DFT results

We ran r2SCAN+rVV10 on the H interstitial in rock-salt lead(II) sulfide and found that its Bader charge on H for defect charge state q = +1 is -0.04 e and its Bader charge on H for defect charge state q = -1 is -0.46 e.